First-principles data

| Compound | Symmetry | System | Theory | Remark | Result |
|---|---|---|---|---|---|
| wurtzite AlN | P63mc | Al on N's site, charge +3, spin 1/2, about C1 symmetry, nucleus: Al with 4 N at 1.84 to 1.90 Å, 4.57 Å from the atom with the most spin | DFT-HSE06 | this charge is never the stable one | e²qQ/h of ²⁷Al -5.38 MHz; asymmetry parameter η 0.34; N↑ − N↓ in the atom's Voronoi cell 0.008 electrons; atomic s spin population ρs (PAW sphere) 0.002 electrons; p-orbital spin population in the atom's PAW sphere 0.003 electrons; d-orbital spin population in the atom's PAW sphere 0.002 electrons |
| sapphire (Al₂O₃) | - | copper atom occupying an aluminum lattice site (Cu_{Al}), charge 0, spin 1, about C3 symmetry, nucleus: Al with 6 O at 1.84 to 1.98 Å, 3.24 Å from the atom with the most spin, mean of 3 alike | r2SCAN on HSE06 geometries | - | e²qQ/h of ²⁷Al 2.05 MHz; N↑ − N↓ in the atom's Voronoi cell 0.001 electrons |